{"formula": "monoclinic zirconium oxide", "case": "C_O-Va_O associate, charge -1, spin 1/2, on the O site with 4 Zr at a mean 2.21 Å and the O site with 3 Zr at a mean 2.09 Å, about C1 symmetry, nucleus: Zr with 6 O at 2.04 to 2.28 Å, with the most spin", "xc": "DD-PBE0 on HSE06 geometries", "remark": "hardly checked against measurements for such a metal; the orbital term is left out, and may be large; the isotropic part lacks core polarization", "⁹¹Zr dipolar hyperfine term T (A∥ = a_iso + 2T) [MHz]": -15.3}
{"formula": "monoclinic ordered Hf₀.₅Zr₀.₅O₂", "sg": "Pc", "case": "Al_Zr, polar orthorhombic phase, Hf and Zr in alternate (001) planes, charge +1, spin 1, about C1 symmetry, nucleus: Zr with 7 O at 2.00 to 2.51 Å, 2.51 Å from the atom with the most spin", "xc": "r2SCAN on HSE06 geometries", "remark": "a lower, rearranged state exists; the isotropic part lacks core polarization; in a test radical the isotropic part was over 25% off the all-electron value", "⁹¹Zr dipolar hyperfine term T (A∥ = a_iso + 2T) [MHz]": -0.17}